* ordered InSb0.125As0.875 (F-43m, #216), Ru_In center: a hydrogen-like model (on r2SCAN+rVV10's band mass) (remark: a hydrogen-like estimate) EC − ED (HSE06) 0.00 eV, distance of the deepest charge transition level from the closer band edge, calculated with HSE06 0.00 eV